First-principles data

According to r²SCAN+rVV10, Y2AsO4(N3) [P-1, No. 2] has a ρ of 4.12 g cm⁻³.

According to r2SCAN, Li3RhAl4 [R3m] has a ρ of 3.32 g cm⁻³, a cohesive energy Ec of 3.52 eV atom⁻¹ and a DOS at the Fermi level of 0.249 per eV per atom.

At the r²SCAN+rVV10 level, AgHgAuS2 [P-1, No. 2] shows a ρ of 8.32 g cm⁻³ and a cohesive energy Ec of 2.94 eV atom⁻¹.

According to r2SCAN, LaNi4Ge [P-6m2] has a ρ of 8.38 g cm⁻³, a signed distance to the hull of all other phases (positive above) of 36 meV per atom, a cohesive energy Ec of 4.79 eV atom⁻¹ and a DOS at the Fermi level of 0.47 per eV per atom.

According to rev-vdW-DF2, Si2Se3Cl2 [Amm2, No. 38] has a ρ of 3.30 g cm⁻³.

When TiB2 (P6/mmm) is measured, the density is 4.52 g/cm³ (AlB2 type, X-ray density) and the cohesive energy is 445 kcal/mol, or 6.43 eV per atom (derived from the formation enthalpy). At the PBE level, hexagonal titanium diboride shows a ρ of 4.50 g cm⁻³, a signed distance to the hull of all other phases (positive above) of -334 meV per atom, a cohesive energy Ec of 6.99 eV atom⁻¹ and a DOS at the Fermi level of 0.13 per eV per atom.

According to r2SCAN, TiNbP4 [Cm] has a ρ of 4.65 g cm⁻³, a signed distance to the hull of all other phases (positive above) of 97 meV per atom, a cohesive energy Ec of 4.84 eV atom⁻¹ and a DOS at the Fermi level of 0.40 per eV per atom.

According to r²SCAN+rVV10, Li2Sc2Sb2O [I4/mmm] has a ρ of 4.24 g cm⁻³, a signed distance to the hull of all other phases (positive above) of 117 meV per atom, a cohesive energy Ec of 4.40 eV atom⁻¹ and a DOS at the Fermi level of 0.05 per eV per atom.